First-principles data

We ran LDA on a (10-10)-oriented MgSc2Hf surface (space group R-3m) (3.7 Å thin film) (remark: doubtful: a label or description may not fit the structure that was computed) and found that its WF is 3.0 eV.